{"formula": "Hg2AgInSe4", "sg": "I-42m", "xc": "LAK", "formation energy [eV/atom]": -0.34}